DFT results

[r2SCAN+rVV10] GaO in Imm2: theoretical density = 4.72 g/cc, ΔE vs. competing phases = 45 meV atom⁻¹, cohesive energy Ec = 4.69 eV/atom